First-principles data

[PBEsol ΔSCF on r²SCAN geometries] monoclinic zirconia, Cl–O defect pair (Cl_O–O_i), charge +1, on the O site with 3 Zr at 2.05 to 2.16 Å, atom: Cl with 4 Zr at 2.45 to 2.93 Å and 10 O at 2.59 to 3.10 Å, part of the defect (remark: such values missed their lab check, which had only other elements): core-level Cl 2p binding-energy shift (relative to Cl on O's site at charge +1) = -0.10 eV
[PBEsol ΔSCF on r²SCAN geometries] corundum (alumina), Cl–O defect pair (Cl_O–O_i), charge -1, atom: Cl with 4 Al at 2.12 to 2.44 Å and 6 O at 2.56 to 2.72 Å, part of the defect (remark: such values missed their lab check, which had only other elements): core-level Cl 2p binding-energy shift (relative to Cl on O's site at charge +1) = -1.01 eV